Computed values

Crystal & Symmetry & System & Functional & Remark & Substitutional energy [eV] \\
\hline
La2Rh4ZnGa3 & P-4m2 & Ni substituting for Zn, 1 in 4 & r2SCAN+rVV10 & - & 0.96 \\
BaZnAl3 & #107 & substitutional Cd on the Al site (CdAl) (5-fold site), 1 in every 15 substituted & GGA-PBEsol & - & 0.20 \\
BaTi2Nb2O6 & Cmmm & N substituting for O (6-fold site), 1 in 18 & SOGGA11 & doubtful: it includes the strain energy of another functional's geometry & 2.98 \\
Zr3Ti3NiSb2 & #157 & substitutional Ag on the Ti site (AgTi), 1 in every 9 substituted & GGA-PBEsol & - & 0.53 \\
FrRb2Ag3As2 & #166 & substitutional Se on the As site (SeAs), 1 in every 8 substituted & PET-MAD-S 1.6 (machine-learned potential) & - & -0.73 \\
Pb5SSe4 & #87 & substitutional Ge on the Pb site (GePb) (next to 2 S and 4 Se), 1 in every 15 substituted & GGA-PBEsol & - & 0.80 \\
HfZrGe2 & #26 & substitutional As on the Ge site (AsGe) (next to 2 Ge, 4 Hf and 3 Zr), 1 in every 16 substituted & HSE & doubtful: it includes the strain energy of another functional's geometry & -0.04 \\
MgBi4O8 & P-1 & N substituting for O (next to 3 Bi), 1 in 16 & r2SCAN+D4 & - & 4.33 \\
Ga7As3Sb4 & #8 & substitutional Si on the Ga site (SiGa) (site 5 of 7), 1 in every 21 substituted & GGA-PBEsol & doubtful: it includes the strain energy of another functional's geometry & 1.00 \\
Rb3KZn2Sn2 & #6 & substitutional Sr on the Rb site (SrRb) (site 3 of 3), 1 in every 12 substituted & r²SCAN & - & 0.01 \\
Mg3In & P63/mmc & Sn substituting for In, 1 in 12 & OFR2 & doubtful: it includes the strain energy of another functional's geometry & -0.07 \\
sulvanite-type copper tantalum telluride & - & substitutional P on the Te site (PTe), 1 in every 16 substituted & PET-MAD-S 1.6 (machine-learned potential) & - & 0.52 \\